DFT results

formula & space group & system & functional & remark & result \\
\hline
diamond cubic Si & Fd-3m & interstitial C next to interstitial H, charge -1, C1 symmetry, local vibrational mode: the 2nd highest of 6, a bend or wag of H across its bond to C & HSE06 at r2SCAN's lattice & - & harmonic vibrational frequency (64-site supercell, single k-point) 1089 1/cm \\
α-cristobalite SiO2(101) with 4.9 single silanols per nm² & - & band of the symmetric N-C stretch of CH3 bonded to N (mixed with the rock of CH3 bonded to N; one mode per cell) at the reacting site after the step O-H* + Mo(NtBu)2(NMe2)2 → O-Mo(NtBu)2(NMe2)* + HNMe2, 1.6 nm² cell & GGA-PBEsol & such values missed their lab check in r2SCAN+rVV10; the product may have lower forms & harmonic frequency ω 976 1/cm \\